{"formula": "4H-SiC", "case": "B–H complex (B_C–H_i), at a cubic (k) C lattice site, total spin moment 1 μB in the -1 charge state and 0 μB in the -2 charge state", "xc": "r2SCAN", "remark": "one charge is never the lowest (negative U); the pair isn't bound at some charges", "configuration-coordinate difference ΔQ between the q = -1 and q = -2 equilibrium geometries [amu^½ Å]": 1.75, "largest shift in atomic position between the relaxed -1 and -2 charge states [Å]": 0.91}
{"formula": "wurtzite AlN", "sg": "P63mc", "case": "As on N's site, net spin 1 μB at charge +1 and 0 μB at charge 0", "xc": "HISS", "configuration-coordinate difference ΔQ between the q = +1 and q = 0 equilibrium geometries [amu^½ Å]": 1.65, "largest shift in atomic position between the relaxed +1 and 0 charge states [Å]": 0.25}
{"formula": "beta-Si3N4", "case": "O–H complex (O_N–H_i), at the N site with 3 Si neighbors (average distance 1.73 Å), spin moment 1 μB in the -1 charge state and 0 μB in the -2 charge state, with the -2 charge state in a metastable structure", "xc": "HSE06", "remark": "one charge is never the lowest (negative U); the pair isn't bound at some charges", "configuration-coordinate difference ΔQ between the q = -1 and q = -2 equilibrium geometries [amu^½ Å]": 2.64, "largest shift in atomic position between the relaxed -1 and -2 charge states [Å]": 0.28}